PBEsol+D3(BJ) predicts that trigonal Se<sub>2</sub>Si [P-3m1] has a ΔE (vs. C2221 phase) of -171.4 meV/atom.